DFT results

According to r²SCAN, CuMgInTe3 (Cm) has a shear modulus of 18 GPa and a tensile modulus of 47 GPa.

According to r2SCAN+rVV10, monoclinic Sr2HgZn2(PO4)2(TeO3)2 (P21/c) has a shear modulus of 28 GPa and a tensile modulus of 74 GPa.

At the r²SCAN level, cubic Zr2TcAl (Fm-3m) shows a shear modulus of 52 GPa and a tensile modulus of 139 GPa.

At the r2SCAN+rVV10 level, hexagonal BiPd2Te2 (P63/mmc) shows a shear modulus of 22 GPa and a tensile modulus of 58 GPa.

According to r2SCAN+rVV10, tetragonal Nb3Ge (P42/n) has a shear modulus of 71 GPa and a tensile modulus of 190 GPa.

At the r2SCAN+rVV10 level, zinc-blende CdS (F-43m) shows a shear modulus of 16 GPa and a tensile modulus of 44 GPa. Experiment gives CdS (P63mc) a Young's modulus of 45 GPa. Experiment gives CdS (hexagonal, P63mc) a shear modulus of 15 GPa (polycrystal, 293 K).

According to r²SCAN, orthorhombic FeCo5 (Cmmm) has a shear modulus of 109 GPa and a tensile modulus of 277 GPa.

According to r²SCAN, defect chalcopyrite ZnGa2S4 has a shear modulus of 32 GPa and a tensile modulus of 79 GPa.

According to r²SCAN, orthorhombic Sr3Ag4Sn4 (Immm) has a shear modulus of 18 GPa and a tensile modulus of 49 GPa.

At the r²SCAN level, tetragonal Y10C3Sb4 (I4/mmm) shows a shear modulus of 48 GPa and a tensile modulus of 120 GPa.

According to r2SCAN+rVV10, orthorhombic CuSbS3 (Pnma) has a shear modulus of 16 GPa and a tensile modulus of 41 GPa.

According to r2SCAN+rVV10, tetragonal Sr8Bi5I (I-4) has a shear modulus of 19 GPa and a tensile modulus of 48 GPa.

At the r2SCAN+rVV10 level, rhombohedral CsYSe2 (R-3m) shows a shear modulus of 24 GPa and a tensile modulus of 61 GPa.

According to r²SCAN, hexagonal Cu54Au11 (P-6) has a shear modulus of 42 GPa and a tensile modulus of 115 GPa.

According to r2SCAN+rVV10, Au7Zn (C2/m) has a shear modulus of 18 GPa and a tensile modulus of 52 GPa.

According to r²SCAN, Sc4NiAg3 (P4/mmm) has a shear modulus of 34 GPa and a tensile modulus of 90 GPa.